Crystal & Space group & expt. & Theory & Result \\
\hline
F7 Pt1 Ti1 & P$\bar{1}$, triclinic & - & r2SCAN+rVV10 & calculated minimum direct energy gap 1.20 eV \\
Ag1 In1 S2 & R$\bar{3}$m, rhombohedral & Ag1 In1 S2 (chalcopyrite, I-42d): band gap = 1.9 eV (298 K, low-temperature form), density = 5 g/cm³ (X-ray) & r2SCANh & calculated minimum direct energy gap 1.01 eV; crystal density 5.98 g/cc \\